Calculations on the recoil ejection of TiH from the surface of initially bare TiN(100), then modified (added H: 5.6 per nm²) (kick along the outward normal to the group TiH as a whole, which has 4 Ti-N and 1 Ti-H bonds to the surface and whose Ti lies 2.19 Å below the highest atom, 0.71 nm² cell at 0 K) with r²SCAN molecular dynamics (remark: not checked against measurements) yield an estimated kinetic energy of outward center-of-mass motion of escaped TiH for a recoil of 8.847 eV of 0.49 eV and an estimated kinetic energy of outward center-of-mass motion of escaped TiH for a recoil of 11.22 eV of 2.90 eV.